Formula, Method, Remark, Binding energy Eb [meV Å⁻²], Interlayer distance d [Å]
Sb2Te2Se on MoO3, r2SCAN+rVV10, "unreliable, as it has next to no gap", 15.9, 3.07